Simulation summary

- tetragonal Cu$_2$PtPd$_5$ (I4/mmm): AM05 density of states within about 0.4 eV of the Fermi energy 1.331 states/eV per atom